Relaxed structures from a DFT study of these cases:
- a Si vacancy with added H near the interface of pseudomorphic Si0.75Ge0.25 on Si(001)
- a Si vacancy near the interface of pseudomorphic Si0.75Ge0.25 on Si(001)

They can include metastable forms and reference structures, such as a clean host or a free molecule. Learned potentials proposed many of the starting structures, and made any amorphous part.

A periodic cell (Ge30HSi209, charge -3), relaxed in r2SCAN:
240
Lattice="12.174 0 0 0 12.174 0 0 0 32.9198" pbc="T T T"
Si 7.933 0.588 0.703
Si 11.578 1.848 0.702
Si 3.054 3.021 0.721
Si 6.692 4.276 0.703
Ge 10.355 5.465 0.73
Si 1.841 6.677 0.717
Si 5.482 7.917 0.718
Ge 9.132 9.128 0.724
Ge 0.641 10.302 0.699
Si 4.283 11.557 0.725
Ge 0.034 0.02 2.099
Si 3.679 1.204 2.095
Ge 7.326 2.43 2.1
Si 10.983 3.62 2.123
Si 2.427 4.842 2.067
Si 6.122 6.099 2.068
Si 9.764 7.303 2.134
Si 1.247 8.473 2.118
Si 4.874 9.73 2.1
Si 8.497 10.968 2.11
Si 1.888 0.593 3.482
Si 5.489 1.779 3.483
Si 9.181 3.007 3.5
Si 0.627 4.264 3.465
Ge 4.267 5.485 3.452
Si 7.929 6.697 3.453
Si 11.599 7.888 3.487
Si 3.058 9.124 3.479
Si 6.691 10.339 3.477
Ge 10.341 11.554 3.52
Si 7.32 8.504 4.808
Si 2.492 10.956 4.847
Si 9.74 1.218 4.924
Ge 1.234 2.423 4.875
Ge 4.89 3.612 4.892
Ge 8.554 4.862 4.869
Si 0.033 6.069 4.856
Si 3.638 7.309 4.856
Si 11.02 9.699 4.859
Si 6.109 12.155 4.867
Si 10.419 5.45 6.25
Si 1.845 6.674 6.234
Ge 5.508 7.869 6.226
Ge 9.168 9.077 6.211
Si 4.285 11.583 6.234
Si 7.907 0.601 6.263
Si 11.567 1.812 6.283
Si 3.051 3.033 6.298
Si 6.727 4.237 6.281
Ge 0.674 10.338 6.277
Si 3.676 1.203 7.631
Si 7.32 2.415 7.637
Si 10.985 3.639 7.645
Si 2.445 4.869 7.624
Si 6.107 6.036 7.645
Si 9.779 7.245 7.601
Ge 4.909 9.753 7.65
Si 0.03 0.018 7.663
Si 1.295 8.465 7.652
Ge 8.547 10.929 7.673
Si 7.972 6.651 8.943
Si 1.87 0.597 9.016
Si 5.493 1.814 8.995
Si 9.148 3.031 8.995
Si 0.637 4.257 9.011
Si 4.268 5.426 8.991
Ge 11.595 7.909 9.014
Si 10.399 11.582 9.038
Ge 3.114 9.041 9.123
Si 6.726 10.277 9.087
Si 8.494 4.852 10.329
Si 9.732 1.224 10.377
Si 1.277 2.437 10.368
Si 4.896 3.63 10.361
Si 0.064 6.074 10.399
Si 11.004 9.777 10.406
Si 2.441 10.944 10.4
Ge 6.133 12.168 10.404
Ge 7.359 8.394 10.465
Ge 3.902 7.165 10.6
Ge 11.592 1.816 11.75
Si 6.586 4.6 11.679
Ge 10.315 5.56 11.725
Si 7.915 0.755 11.801
Si 3.083 3.013 11.758
Si 1.875 6.652 11.793
Si 9.183 9.229 11.762
Si 0.649 10.338 11.776
Ge 4.291 11.435 11.814
Si 5.986 7.249 12.124
Si 3.637 1.17 13.139
Si 7.227 2.686 13.059
Si 9.69 7.407 13.138
Si 1.277 8.508 13.123
Si 8.507 11.046 13.14
Ge 10.909 3.687 13.163
Si 2.398 4.811 13.154
Ge 5.016 9.436 13.157
Si 0.014 12.14 13.156
H 5.294 5.761 13.843
Si 7.704 6.883 14.272
Si 1.829 0.573 14.512
Ge 5.464 1.886 14.498
Si 9.015 3.153 14.499
Si 0.593 4.253 14.521
Ge 11.563 7.972 14.495
Si 3.067 9.098 14.531
Si 6.721 10.394 14.544
Si 10.338 11.596 14.502
Si 4.09 5.428 14.653
Si 8.373 5.039 15.743
Si 6.072 0.024 15.887
Ge 9.67 1.279 15.867
Ge 1.196 2.415 15.908
Ge 12.153 6.089 15.917
Si 7.324 8.561 15.874
Si 10.932 9.8 15.906
Si 2.436 10.935 15.879
Si 4.804 3.651 15.973
Si 3.6 7.314 15.951
Si 6.67 4.32 17.23
Si 10.219 5.515 17.206
Si 5.481 7.941 17.239
Si 4.244 11.582 17.247
Si 7.858 0.625 17.28
Si 11.509 1.853 17.289
Si 3.014 3.04 17.33
Si 1.806 6.718 17.328
Si 9.118 9.157 17.267
Si 0.597 10.379 17.256
Si 12.143 0.02 18.63
Si 7.278 2.482 18.606
Si 10.887 3.702 18.6
Si 6.063 6.12 18.622
Si 9.714 7.329 18.623
Si 1.185 8.557 18.646
Si 4.855 9.756 18.613
Si 8.497 10.977 18.633
Si 3.629 1.208 18.65
Si 2.405 4.881 18.666
Si 1.794 0.62 20.001
Si 5.463 1.853 19.984
Si 9.098 3.063 19.989
Si 0.552 4.286 19.985
Si 4.246 5.5 20
Si 7.89 6.72 19.989
Si 11.536 7.929 19.997
Si 3.029 9.157 19.988
Si 6.673 10.365 19.991
Si 10.323 11.58 19.996
Si 6.074 0.023 21.348
Si 1.181 2.456 21.347
Si 9.718 1.236 21.352
Si 4.851 3.67 21.357
Si 8.499 4.89 21.352
Si 12.149 6.107 21.362
Si 3.633 7.328 21.356
Si 7.282 8.54 21.358
Si 10.929 9.753 21.36
Si 2.413 10.971 21.362
Si 7.898 0.621 22.718
Si 11.544 1.839 22.72
Si 3.017 3.062 22.709
Si 6.68 4.274 22.719
Si 10.326 5.492 22.721
Si 1.809 6.711 22.718
Si 5.46 7.929 22.721
Si 9.109 9.143 22.724
Si 0.588 10.356 22.721
Si 4.246 11.587 22.713
Si 12.158 0.011 24.081
Si 3.633 1.236 24.075
Si 7.292 2.446 24.081
Si 10.941 3.665 24.083
Si 2.42 4.884 24.079
Si 6.073 6.1 24.082
Si 9.722 7.316 24.086
Si 1.202 8.533 24.085
Si 4.856 9.758 24.078
Si 8.508 10.97 24.085
Si 1.814 0.62 25.442
Si 5.465 1.836 25.439
Si 9.119 3.049 25.446
Si 0.598 4.271 25.444
Si 4.25 5.486 25.442
Si 7.901 6.702 25.448
Si 11.553 7.92 25.448
Si 3.033 9.143 25.441
Si 6.683 10.357 25.446
Si 10.337 11.574 25.448
Si 6.077 0.009 26.805
Si 9.733 1.225 26.811
Si 1.212 2.445 26.807
Si 4.863 3.659 26.805
Si 8.513 4.872 26.809
Si 12.166 6.093 26.811
Si 3.646 7.314 26.803
Si 7.298 8.529 26.808
Si 10.95 9.746 26.809
Si 2.428 10.967 26.805
Si 7.906 0.611 28.169
Si 11.564 1.833 28.172
Si 3.043 3.048 28.17
Si 6.689 4.259 28.172
Si 10.342 5.475 28.171
Si 1.825 6.702 28.168
Si 5.475 7.913 28.167
Si 9.127 9.134 28.172
Si 0.607 10.352 28.169
Si 4.255 11.57 28.171
Si 0.006 0.004 29.532
Si 3.655 1.223 29.537
Si 7.301 2.433 29.537
Si 10.958 3.654 29.543
Si 2.439 4.876 29.531
Si 6.08 6.085 29.532
Si 9.734 7.301 29.53
Si 1.222 8.527 29.533
Si 4.872 9.739 29.526
Si 8.521 10.962 29.535
Si 1.834 0.607 30.899
Si 5.482 1.823 30.909
Si 9.129 3.037 30.9
Si 0.621 4.262 30.897
Si 4.261 5.476 30.905
Si 7.907 6.692 30.892
Si 11.567 7.904 30.884
Si 3.057 9.124 30.895
Si 6.696 10.347 30.893
Si 10.355 11.571 30.891
Si 8.503 4.862 32.249
Si 7.283 8.512 32.249
Si 10.961 9.732 32.227
Si 2.483 10.958 32.248
Si 9.753 1.214 32.268
Si 1.231 2.435 32.262
Si 4.868 3.648 32.272
Si 0.027 6.091 32.254
Si 3.659 7.301 32.274
Si 6.099 12.166 32.269

A periodic cell (Ge30HSi209, charge -2, net moment 1 μB), relaxed in r2SCAN:
240
Lattice="12.174 0 0 0 12.174 0 0 0 32.9198" pbc="T T T"
Si 7.914 0.6 0.694
Si 11.563 1.852 0.699
Si 3.039 3.031 0.717
Si 6.681 4.287 0.698
Ge 10.345 5.476 0.721
Si 1.829 6.68 0.715
Si 5.471 7.923 0.714
Ge 9.123 9.134 0.721
Ge 0.629 10.307 0.697
Si 4.272 11.562 0.72
Ge 0.012 0.024 2.095
Si 3.663 1.213 2.084
Ge 7.312 2.444 2.092
Si 10.971 3.634 2.112
Si 2.409 4.848 2.072
Si 6.106 6.107 2.067
Si 9.752 7.308 2.13
Si 1.229 8.475 2.113
Si 4.857 9.735 2.096
Si 8.472 10.979 2.094
Si 1.868 0.606 3.47
Si 5.469 1.798 3.47
Si 9.166 3.034 3.485
Si 0.605 4.271 3.471
Ge 4.25 5.493 3.453
Si 7.913 6.709 3.45
Si 11.583 7.892 3.488
Si 3.037 9.129 3.472
Si 6.673 10.35 3.47
Ge 10.304 11.568 3.505
Si 6.089 0.002 4.845
Si 7.298 8.515 4.806
Si 10.968 9.709 4.84
Si 2.462 10.967 4.827
Si 9.727 1.248 4.899
Ge 1.216 2.426 4.876
Ge 4.871 3.624 4.894
Ge 8.534 4.878 4.87
Si 0.009 6.073 4.87
Si 3.613 7.317 4.855
Si 7.891 0.649 6.223
Si 1.827 6.677 6.243
Ge 5.482 7.882 6.22
Ge 9.138 9.072 6.225
Ge 0.612 10.372 6.231
Si 4.255 11.613 6.199
Si 11.543 1.822 6.281
Si 3.029 3.045 6.3
Si 6.709 4.25 6.281
Si 10.389 5.46 6.268
Si 3.663 1.217 7.626
Si 7.308 2.433 7.636
Si 10.967 3.641 7.649
Si 6.082 6.052 7.644
Si 9.72 7.234 7.646
Si 1.195 8.502 7.586
Ge 4.879 9.793 7.602
Ge 8.547 10.99 7.612
Si 0.001 0.028 7.667
Si 2.437 4.873 7.65
Si 1.84 0.642 9.009
Si 5.469 1.869 8.992
Si 9.133 3.037 9.004
Si 0.613 4.267 9.024
Si 4.276 5.425 9.017
Si 7.907 6.617 9.006
Ge 11.56 7.902 9.027
Ge 2.989 9.158 8.989
Si 6.716 10.379 8.988
Si 10.374 11.568 9.049
Ge 7.317 8.526 10.338
Ge 6.123 0.039 10.382
Si 9.732 1.216 10.381
Si 1.28 2.47 10.391
Si 4.96 3.657 10.429
Si 8.42 4.787 10.398
Si 0.017 6.064 10.429
Ge 3.632 7.283 10.378
Si 10.937 9.741 10.438
Si 2.377 10.991 10.387
Ge 10.271 5.498 11.739
Si 5.463 7.968 11.708
Si 7.953 0.633 11.809
Ge 11.599 1.808 11.755
Si 3.094 3.1 11.767
Si 1.829 6.661 11.815
Si 9.112 9.114 11.803
Si 0.602 10.334 11.779
Ge 4.221 11.599 11.774
Si 6.646 4.428 11.888
H 5.882 6.761 12.463
Si 7.325 2.51 13.067
Si 1.201 8.504 13.134
Si 8.516 10.951 13.148
Si 3.631 1.273 13.15
Ge 10.99 3.682 13.188
Si 2.632 4.928 13.2
Si 9.505 7.251 13.187
Ge 4.857 9.723 13.187
Si 0.011 12.136 13.166
Si 1.841 0.578 14.51
Ge 5.514 1.858 14.517
Si 9.089 3.087 14.523
Si 0.737 4.292 14.49
Si 4.587 5.588 14.493
Si 7.573 6.575 14.484
Ge 11.457 7.907 14.476
Si 10.343 11.547 14.512
Si 3.003 9.075 14.561
Si 6.724 10.333 14.561
Ge 9.715 1.23 15.889
Ge 1.246 2.434 15.9
Si 4.894 3.725 15.897
Si 8.479 4.91 15.882
Ge 0.018 6.071 15.908
Si 3.682 7.256 15.898
Si 7.299 8.466 15.884
Si 10.928 9.751 15.908
Si 2.431 10.934 15.891
Si 6.088 12.157 15.904
Si 7.882 0.593 17.293
Si 11.561 1.835 17.288
Si 3.1 3.064 17.273
Si 6.708 4.256 17.287
Si 10.313 5.459 17.261
Si 1.863 6.713 17.286
Si 5.471 7.936 17.274
Si 9.105 9.122 17.258
Si 0.598 10.35 17.257
Si 4.255 11.556 17.259
Si 12.171 0 18.631
Si 3.662 1.218 18.625
Si 7.301 2.431 18.648
Si 10.945 3.656 18.641
Si 2.443 4.873 18.637
Si 6.087 6.096 18.627
Si 9.738 7.301 18.62
Si 1.218 8.531 18.634
Si 4.864 9.746 18.643
Si 8.515 10.944 18.639
Si 1.829 0.611 19.988
Si 5.478 1.82 20.005
Si 9.128 3.036 20.007
Si 0.609 4.263 19.991
Si 4.266 5.484 19.999
Si 7.912 6.699 19.992
Si 11.561 7.915 19.988
Si 3.038 9.141 20.002
Si 6.69 10.349 20.005
Si 10.344 11.563 19.995
Si 6.088 -0.001 21.369
Si 9.742 1.213 21.364
Si 1.217 2.436 21.353
Si 4.868 3.654 21.359
Si 8.52 4.872 21.357
Si 0 6.09 21.352
Si 3.65 7.309 21.359
Si 7.303 8.52 21.361
Si 10.952 9.738 21.357
Si 2.432 10.964 21.362
Si 7.915 0.607 22.727
Si 11.568 1.826 22.721
Si 3.042 3.045 22.719
Si 6.696 4.261 22.721
Si 10.348 5.479 22.716
Si 1.824 6.699 22.718
Si 5.476 7.913 22.722
Si 9.128 9.132 22.723
Si 0.605 10.35 22.72
Si 4.259 11.567 22.725
Si 12.173 0.001 24.085
Si 3.651 1.221 24.084
Si 7.306 2.435 24.084
Si 10.957 3.654 24.082
Si 2.432 4.871 24.08
Si 6.085 6.087 24.083
Si 9.74 7.304 24.081
Si 1.215 8.524 24.083
Si 4.868 9.74 24.084
Si 8.521 10.956 24.089
Si 1.825 0.611 25.446
Si 5.478 1.826 25.444
Si 9.131 3.043 25.445
Si 0.608 4.263 25.445
Si 4.259 5.478 25.442
Si 7.914 6.694 25.444
Si 11.564 7.914 25.446
Si 3.042 9.132 25.444
Si 6.693 10.347 25.447
Si 10.348 11.567 25.449
Si 6.084 0 26.809
Si 9.739 1.219 26.812
Si 1.217 2.438 26.808
Si 4.869 3.652 26.805
Si 8.52 4.867 26.808
Si 12.172 6.088 26.809
Si 3.651 7.305 26.803
Si 7.306 8.52 26.806
Si 10.957 9.74 26.809
Si 2.435 10.959 26.806
Si 7.909 0.609 28.17
Si 11.566 1.829 28.173
Si 3.045 3.045 28.169
Si 6.692 4.258 28.17
Si 10.345 5.475 28.169
Si 1.827 6.698 28.168
Si 5.478 7.909 28.163
Si 9.13 9.132 28.17
Si 0.611 10.349 28.168
Si 4.259 11.566 28.172
Si 0.005 0.001 29.531
Si 3.652 1.221 29.535
Si 7.298 2.432 29.535
Si 10.955 3.653 29.54
Si 2.437 4.873 29.53
Si 6.079 6.084 29.529
Si 9.734 7.301 29.527
Si 1.222 8.524 29.531
Si 4.873 9.734 29.524
Si 8.521 10.959 29.533
Si 1.828 0.609 30.898
Si 5.474 1.827 30.905
Si 9.124 3.04 30.896
Si 0.615 4.263 30.894
Si 4.256 5.479 30.901
Si 7.903 6.696 30.887
Si 11.564 7.907 30.881
Si 3.054 9.124 30.893
Si 6.693 10.348 30.891
Si 10.352 11.572 30.889
Si 8.496 4.867 32.244
Si 0.019 6.096 32.249
Si 7.277 8.514 32.248
Si 10.954 9.734 32.226
Si 2.474 10.959 32.246
Si 9.742 1.218 32.264
Si 1.22 2.437 32.26
Si 4.858 3.653 32.269
Si 3.65 7.303 32.272
Si 6.087 12.169 32.262

A periodic cell (Ge30HSi209, charge -2, net moment 1 μB), relaxed in r2SCAN:
240
Lattice="12.174 0 0 0 12.174 0 0 0 32.9198" pbc="T T T"
Si 7.928 0.59 0.705
Si 11.574 1.849 0.705
Si 3.05 3.023 0.723
Si 6.688 4.277 0.706
Ge 10.35 5.467 0.732
Si 1.837 6.679 0.719
Si 5.477 7.919 0.719
Ge 9.128 9.13 0.726
Ge 0.637 10.304 0.701
Si 4.279 11.558 0.727
Ge 0.03 0.021 2.102
Si 3.675 1.206 2.097
Ge 7.322 2.432 2.103
Si 10.978 3.622 2.125
Si 2.423 4.844 2.069
Si 6.118 6.101 2.07
Si 9.76 7.305 2.135
Si 1.243 8.475 2.119
Si 4.87 9.732 2.102
Si 8.492 10.97 2.111
Si 1.884 0.595 3.486
Si 5.484 1.78 3.486
Si 9.177 3.008 3.503
Si 0.623 4.265 3.467
Ge 4.263 5.486 3.454
Si 7.925 6.698 3.455
Si 11.595 7.89 3.489
Si 3.054 9.125 3.481
Si 6.687 10.34 3.479
Ge 10.336 11.556 3.522
Si 7.316 8.506 4.81
Si 9.735 1.219 4.928
Ge 1.23 2.424 4.877
Ge 4.886 3.614 4.894
Ge 8.549 4.863 4.871
Si 0.029 6.071 4.858
Si 3.634 7.311 4.858
Si 11.015 9.701 4.861
Si 2.488 10.957 4.851
Si 6.104 12.156 4.869
Si 1.841 6.675 6.236
Ge 5.503 7.87 6.228
Ge 9.164 9.078 6.212
Si 4.282 11.583 6.237
Si 7.901 0.602 6.266
Si 11.563 1.812 6.285
Si 3.046 3.034 6.299
Si 6.723 4.237 6.282
Si 10.415 5.451 6.25
Ge 0.668 10.339 6.278
Si 3.671 1.205 7.633
Si 7.315 2.416 7.64
Si 10.981 3.64 7.646
Si 2.441 4.87 7.626
Si 6.103 6.038 7.646
Si 9.777 7.247 7.602
Si 0.026 0.019 7.666
Si 1.29 8.467 7.654
Ge 4.906 9.753 7.652
Ge 8.542 10.928 7.675
Si 7.969 6.652 8.942
Si 1.866 0.598 9.02
Si 5.488 1.815 8.997
Si 9.144 3.031 8.997
Si 0.633 4.259 9.013
Si 4.264 5.428 8.993
Ge 11.591 7.911 9.015
Si 10.394 11.583 9.04
Ge 3.109 9.041 9.125
Si 6.721 10.276 9.092
Si 8.492 4.854 10.328
Si 9.728 1.226 10.379
Si 1.272 2.438 10.37
Si 4.891 3.631 10.362
Si 0.061 6.076 10.402
Si 11.001 9.779 10.408
Si 2.438 10.944 10.403
Ge 6.128 12.168 10.406
Ge 7.359 8.393 10.467
Ge 3.9 7.167 10.603
Si 6.583 4.601 11.678
Ge 10.312 5.561 11.726
Si 7.909 0.756 11.802
Ge 11.588 1.817 11.751
Si 3.079 3.013 11.76
Si 1.872 6.654 11.796
Si 9.181 9.232 11.763
Si 0.645 10.34 11.779
Ge 4.289 11.433 11.816
Si 5.987 7.246 12.127
Si 3.632 1.17 13.142
Si 7.223 2.688 13.062
Si 9.69 7.41 13.137
Si 1.271 8.511 13.127
Si 8.502 11.049 13.141
Ge 10.907 3.69 13.165
Si 2.398 4.813 13.156
Ge 5.014 9.435 13.16
Si 0.009 12.142 13.158
H 5.292 5.776 13.863
Si 7.7 6.891 14.27
Si 1.824 0.575 14.515
Ge 5.459 1.889 14.5
Si 9.013 3.154 14.499
Si 0.591 4.256 14.523
Ge 11.559 7.974 14.498
Si 3.062 9.098 14.534
Si 6.715 10.397 14.546
Si 10.332 11.598 14.504
Si 4.085 5.432 14.66
Si 8.364 5.041 15.74
Si 6.067 0.028 15.889
Ge 9.666 1.282 15.869
Ge 1.193 2.418 15.911
Ge 12.149 6.091 15.919
Si 7.317 8.566 15.877
Si 10.928 9.802 15.908
Si 2.433 10.937 15.881
Si 4.8 3.652 15.976
Si 3.592 7.316 15.957
Si 6.665 4.323 17.232
Si 10.212 5.519 17.204
Si 5.475 7.943 17.242
Si 4.239 11.585 17.249
Si 7.854 0.629 17.282
Si 11.505 1.856 17.29
Si 3.01 3.042 17.333
Si 1.798 6.72 17.334
Si 9.114 9.16 17.27
Si 0.592 10.38 17.257
Si 12.139 0.023 18.632
Si 7.274 2.485 18.608
Si 10.88 3.705 18.6
Si 6.058 6.122 18.625
Si 9.71 7.331 18.625
Si 4.851 9.759 18.616
Si 8.492 10.98 18.634
Si 3.624 1.21 18.653
Si 2.4 4.884 18.669
Si 1.179 8.56 18.651
Si 1.79 0.622 20.004
Si 5.459 1.855 19.986
Si 9.093 3.066 19.992
Si 0.545 4.289 19.986
Si 4.241 5.503 20.003
Si 7.885 6.722 19.992
Si 11.53 7.932 20.001
Si 3.024 9.159 19.991
Si 6.669 10.367 19.993
Si 10.319 11.582 19.998
Si 1.176 2.459 21.348
Si 6.069 0.026 21.351
Si 9.714 1.238 21.354
Si 4.847 3.673 21.359
Si 8.495 4.893 21.355
Si 12.145 6.109 21.364
Si 3.629 7.33 21.358
Si 7.278 8.543 21.36
Si 10.924 9.756 21.363
Si 2.409 10.974 21.364
Si 7.894 0.623 22.72
Si 11.539 1.841 22.721
Si 3.012 3.065 22.71
Si 6.675 4.277 22.722
Si 10.322 5.494 22.723
Si 1.805 6.713 22.72
Si 5.456 7.932 22.722
Si 9.104 9.146 22.727
Si 0.584 10.358 22.723
Si 4.242 11.589 22.715
Si 12.154 0.014 24.083
Si 3.629 1.238 24.077
Si 7.288 2.449 24.083
Si 10.937 3.667 24.086
Si 2.416 4.886 24.081
Si 6.069 6.103 24.084
Si 9.719 7.318 24.088
Si 1.197 8.535 24.087
Si 4.852 9.76 24.08
Si 8.503 10.973 24.088
Si 1.81 0.622 25.444
Si 5.46 1.838 25.441
Si 9.115 3.052 25.448
Si 0.594 4.273 25.446
Si 4.245 5.489 25.445
Si 7.897 6.704 25.45
Si 3.029 9.145 25.443
Si 6.679 10.359 25.448
Si 10.333 11.576 25.45
Si 11.548 7.922 25.45
Si 6.072 0.012 26.808
Si 9.729 1.228 26.814
Si 1.207 2.447 26.81
Si 4.859 3.662 26.807
Si 8.508 4.875 26.811
Si 12.162 6.096 26.813
Si 3.641 7.316 26.805
Si 7.294 8.531 26.809
Si 10.946 9.749 26.812
Si 2.424 10.97 26.807
Si 7.901 0.614 28.171
Si 11.56 1.835 28.175
Si 3.039 3.05 28.172
Si 6.685 4.262 28.174
Si 10.338 5.478 28.174
Si 1.821 6.704 28.171
Si 5.471 7.915 28.168
Si 9.122 9.137 28.174
Si 0.603 10.354 28.171
Si 4.251 11.573 28.173
Si 0.002 0.006 29.534
Si 3.651 1.226 29.539
Si 7.297 2.436 29.539
Si 10.954 3.657 29.545
Si 2.435 4.878 29.533
Si 6.076 6.088 29.534
Si 9.73 7.304 29.532
Si 1.217 8.529 29.535
Si 4.869 9.741 29.527
Si 8.517 10.964 29.537
Si 1.829 0.61 30.901
Si 5.477 1.825 30.911
Si 9.125 3.038 30.903
Si 0.617 4.264 30.899
Si 4.257 5.478 30.907
Si 7.903 6.695 30.894
Si 11.563 7.906 30.887
Si 3.053 9.126 30.896
Si 6.691 10.349 30.896
Si 10.351 11.573 30.893
Si 10.957 9.734 32.23
Si 2.478 10.96 32.25
Si 9.748 1.216 32.271
Si 1.227 2.437 32.265
Si 4.864 3.65 32.274
Si 8.499 4.864 32.251
Si 0.022 6.094 32.257
Si 3.655 7.304 32.275
Si 7.279 8.514 32.252
Si 6.095 12.168 32.271
